r²SCAN gives triclinic Ba7Ru8O32 (P1) a volume per atom of 17.6 Å³/atom.
r2SCAN+rVV10 gives orthorhombic Cs2AgSbTe4 (Fddd) a volume per atom of 39.5 Å³/atom.